First-principles data

With HSE06, we obtain for In₄PAsSb₂ in P4̄m2 a theoretical band gap of 0.21 eV.
With r2SCAN, we obtain for Fe₄Sb₄Se₃S in P1 (at 20 GPa) a cell length a of 5.824 Å, a b-axis length of 5.914 Å, a c of 5.921 Å, a mass density of 8.719 g/cm³, a mean nearest-neighbour distance of 2.286 Å and a shortest center-to-vertex distance in the S coordination polyhedron of 2.162 Å.
Calculations on Al₄P₃Bi in I4̄2m with GFN1-xTB (tight binding) yield an elastic stiffness constant C44 of 34.03 GPa, a ν (Hill average) of 0.300, a polycrystalline longitudinal sound velocity of 5.155 km/s, a shear sound speed (polycrystalline) of 2.753 km/s and a Θ_D (elastic) of 314.6 K.
Calculations on Mo2Pt2Se7Te in P3m1 with GFN1-xTB (tight binding) yield a N(E) within ~0.4 eV of E_F of 0.733 states/eV per atom.